Simulation summary

gas-phase reaction MoOF2 → MoOF + F | PBE0-D3(BJ) | reaction enthalpy at 298 K 528.4 kJ mol⁻¹ | ΔS<sub>reaction</sub> (T = 298 K, P = 1 bar) 133 J/(mol K)
gas-phase reaction BCl2(NEtMe) → BHCl2 + MeN=CHMe | r2SCAN-D4//PBE0-D3(BJ) (remark: not checked against measurements) | reaction enthalpy at 298 K 209.6 kJ mol⁻¹
gas-phase reaction Rh(iPr-amd)(chd) + H2 → RhH(chd) + HiPr-amd, chd: 1,3-cyclohexadiene, iPr-amd: N,N'-diisopropylacetamidinato | CCSD(T)//PBE0-D3(BJ) (remark: not checked against measurements) | reaction enthalpy at 298 K 167.6 kJ mol⁻¹
gas-phase reaction Al(CH3CH(CH3)O)(CH3)2 + Si(O)(OSiH3)3 → Al(CH3CH(CH2)O)(CH3)2 + Si(OH)(OSiH3)3, second reactant: a molecular model of a non-bridging oxygen, which is an Si-O radical; surface modeled: silica | CCSD(T)//ωB97X-D3(BJ) (remark: not checked against measurements; the pair has a much lower bound form, so the molecule may stay on the site instead) | enthalpy of reaction at 298 K -85.6 kJ mol⁻¹
gas-phase reaction SiI3OCH3 → SiIOCH3 + I2 | optB88-vdW//PBE0-D3(BJ) (remark: not checked against measurements) | reaction enthalpy at 298 K 241.5 kJ mol⁻¹
the gas-phase reaction In(acac)3 + H2O → In(OH)(acac)2 + Hacac, acac: acetylacetonato | ωB97M-V//PBE0-D3(BJ) (remark: not checked against measurements) | reaction enthalpy at 298 K 83.7 kJ mol⁻¹ | ΔG<sub>rxn</sub> at 298 K and 1 bar 64 kJ mol⁻¹ | ΔG<sub>rxn</sub> at 500 K and 1 bar 50 kJ mol⁻¹ | ΔG<sub>rxn</sub> at 700 K and 1 bar 35 kJ mol⁻¹
gas-phase reaction CH3NH2 → CH2NH2 + H | PBE0-D3(BJ) (remark: not checked against measurements) | reaction enthalpy at 298 K 370.0 kJ mol⁻¹ | ΔS<sub>reaction</sub> (T = 298 K, P = 1 bar) 117 J/(mol K)
the gas-phase reaction Ga(OtBu)3 + H2O → Ga(OH)(OtBu)2 + tBuOH | CCSD(T)//PBE0-D3(BJ) (remark: not checked against measurements) | reaction enthalpy at 298 K 8.4 kJ mol⁻¹
gas-phase reaction SiI4 → SiI2 + I2 | rev-vdW-DF2//PBE0-D3(BJ) (remark: not checked against measurements) | reaction enthalpy at 298 K 243.1 kJ mol⁻¹
the gas-phase abstraction SiH2Cl2 + SiH3 → SiH2Cl + SiH3Cl | ωB97M-V//ωB97X-D3(BJ) | enthalpy of reaction at 298 K 6.9 kJ mol⁻¹ | reaction Gibbs free energy (T = 100 °C, p = 1 bar) 3.5 kJ mol⁻¹ | reaction Gibbs free energy (T = 200 °C, p = 1 bar) 2.6 kJ mol⁻¹ | reaction Gibbs free energy (T = 300 °C, p = 1 bar) 1.8 kJ mol⁻¹ | reaction Gibbs free energy (T = 400 °C, p = 1 bar) 1.0 kJ mol⁻¹
the gas-phase addition CrO2Cl2 + HCl → CrO(OH)Cl3 | PW6B95-D3(BJ)//ωB97X-D3(BJ) (remark: not checked against measurements) | enthalpy of reaction at 298 K 80.5 kJ mol⁻¹
gas-phase reaction H2O + cyclo[OSiH2OSiH2OSiH2OSiH2] → HOSiH2OSiH2OSiH2OSiH2OH, second reactant: a molecular model of a siloxane ring of four Si; surface modeled: silica | PW6B95-D3(BJ)//ωB97X-D3(BJ) (remark: not checked against measurements) | enthalpy of reaction at 298 K -6.6 kJ mol⁻¹
gas-phase ligand-exchange reaction SiH(CH<sub>3</sub>)<sub>3</sub> + Al(CH<sub>3</sub>)<sub>3</sub> → Si(CH<sub>3</sub>)<sub>4</sub> + AlH(CH<sub>3</sub>)<sub>2</sub> | PBE0-D3(BJ)//ωB97X-D3(BJ) (remark: not checked against measurements) | enthalpy of reaction at 298 K -2.4 kJ mol⁻¹
protonolysis reaction NbCl<sub>5</sub>(g) + HCOOH(g) → Nb(HCOO)Cl<sub>4</sub>(g) + HCl(g) | PBE0-D3(BJ)//ωB97X-D3(BJ) (remark: the same calculation in ωB97M-V missed its lab check on transition metals' reaction enthalpies) | enthalpy of reaction at 298 K -5.3 kJ mol⁻¹
the gas-phase silylation TaI5 + SiH4 → Ta(SiH3)I4 + HI | CCSD(T)//ωB97X-D3(BJ) (remark: not checked against measurements) | enthalpy of reaction at 298 K 102.5 kJ mol⁻¹
gas-phase reaction TiCl4 + cyclo[CH2SiH2CH2SiH2] → Ti(CH2SiH2CH2SiH2Cl)Cl3, second reactant: a molecular model of a carbosilane ring of two Si; surface modeled: a low-k organosilicate | PW6B95-D3(BJ)//ωB97X-D3(BJ) (remark: not checked against measurements) | enthalpy of reaction at 298 K -42.5 kJ mol⁻¹
gas-phase reaction Ru(CH2CHCH2)2(cod) → Ru(CH2CHCH2)2 + cod, cod: 1,5-cyclooctadiene | r2SCAN-D4//PBE0-D3(BJ) (remark: not checked against measurements; a ground state's spin is unsure) | reaction enthalpy at 298 K 240.1 kJ mol⁻¹
gas-phase reaction Sc(NMe2)3 + H2O → Sc(NMe2)2(OH) + HNMe2 | ωB97M-V//PBE0-D3(BJ) (remark: not checked against measurements; a structure keeps a stray imaginary mode) | reaction enthalpy at 298 K -75.5 kJ mol⁻¹ | ΔG<sub>rxn</sub> at 298 K and 1 bar -87 kJ mol⁻¹ | ΔG<sub>rxn</sub> at 500 K and 1 bar -95 kJ mol⁻¹ | ΔG<sub>rxn</sub> at 700 K and 1 bar -103 kJ mol⁻¹
the gas-phase reaction Y(NEt2)3 + NH3 → Y(NH2)(NEt2)2 + HNEt2 | r2SCAN-D4//PBE0-D3(BJ) (remark: not checked against measurements) | reaction enthalpy at 298 K 11.8 kJ mol⁻¹
WF<sub>6</sub> + HN(CH<sub>3</sub>)<sub>2</sub> → W(N(CH<sub>3</sub>)<sub>2</sub>)F<sub>5</sub> + HF (protonolysis, gas phase) | PBE0-D3(BJ)//ωB97X-D3(BJ) (remark: the same calculation in ωB97M-V missed its lab check on transition metals' reaction enthalpies) | enthalpy of reaction at 298 K 12.5 kJ mol⁻¹
the gas-phase ligand exchange HfF4 + SiH3N(CH3)2 → Hf(N(CH3)2)F3 + SiH3F | CCSD(T)//ωB97X-D3(BJ) (remark: not checked against measurements) | enthalpy of reaction at 298 K 18.2 kJ mol⁻¹
the gas-phase reaction VMe4 + NH3 → VMe3(NH2) + CH4 | r2SCAN-D4//PBE0-D3(BJ) (remark: not checked against measurements) | reaction enthalpy at 298 K -115.7 kJ mol⁻¹
gas-phase reaction Hf(N(CH3)2)3Cp + HOSiH2OSiH2OH → Hf(OSiH2OSiH2OH)(N(CH3)2)3 + CpH, second reactant: a molecular model of a pair of neighbouring silanols; surface modeled: silica | r2SCAN-D4//ωB97X-D3(BJ) (remark: not checked against measurements; the new group bends back onto the metal, which a surface may not allow; a species has a lower, rearranged form) | enthalpy of reaction at 298 K -47.5 kJ mol⁻¹
gas-phase reaction Al(EtCp) → Al(CH3) + cyclo[C(CH2)CHCHCHCH] | r2SCAN+rVV10//PBE0-D3(BJ) (remark: not checked against measurements) | reaction enthalpy at 298 K 265.0 kJ mol⁻¹
gas-phase reaction Te(iPr)2 + HF → Te(iPr)F + C3H8 | PBE0-D3(BJ) (remark: not checked against measurements) | reaction enthalpy at 298 K 13.3 kJ mol⁻¹ | entropy of reaction, ΔS<sub>rxn</sub> (T = 298 K, P = 1 bar) 40 J/(mol K)
gas-phase reaction RuCp2 + Si(CH3)(OSiH3)3 → Ru(CH3)Cp + Si(OSiH3)3(cyclo[CHCHCHCHCH]), second reactant: a molecular model of a methyl; surface modeled: a low-k organosilicate | PBE0-D3(BJ)//ωB97X-D3(BJ) (remark: not checked against measurements) | enthalpy of reaction at 298 K 360.3 kJ mol⁻¹
gas-phase reaction Nb(OMe)5 → NbH(OMe)4 + HCHO | CCSD(T)//PBE0-D3(BJ) (remark: not checked against measurements) | reaction enthalpy at 298 K 203.9 kJ mol⁻¹
gas-phase ligand-exchange reaction CuCl + Zn(C<sub>2</sub>H<sub>5</sub>)<sub>2</sub> → Cu(C<sub>2</sub>H<sub>5</sub>) + Zn(C<sub>2</sub>H<sub>5</sub>)Cl | r2SCAN-D4//ωB97X-D3(BJ) (remark: not checked against measurements) | enthalpy of reaction at 298 K -38.6 kJ mol⁻¹
gas-phase oxidative addition of CH<sub>4</sub> to Ru(tmm)(CO)<sub>2</sub> to give RuH(CH<sub>3</sub>)(tmm)(CO)<sub>2</sub>, tmm: trimethylenemethane | PW6B95-D3(BJ)//ωB97X-D3(BJ) (remark: the same calculation in ωB97M-V missed its lab check on transition metals' reaction enthalpies; a species has a lower, rearranged form) | enthalpy of reaction at 298 K 205.5 kJ mol⁻¹
the gas-phase reaction BH2N(CH3)2 → BH2NCH3 + CH3 | ωB97M(2)//PBE0-D3(BJ) (remark: not checked against measurements) | reaction enthalpy at 298 K 383.1 kJ mol⁻¹
the gas-phase reaction CH3NCH2 → CH2N + CH3 | CCSD(T)//PBE0-D3(BJ) | reaction enthalpy at 298 K 300.6 kJ mol⁻¹
gas-phase abstraction reaction of RhCl(CO)<sub>2</sub> with SiH<sub>3</sub> to give Rh(CO)<sub>2</sub> and SiH<sub>3</sub>Cl | PW6B95-D3(BJ)//ωB97X-D3(BJ) (remark: the same calculation in ωB97M-V missed its lab check on transition metals' reaction enthalpies) | enthalpy of reaction at 298 K -102.9 kJ mol⁻¹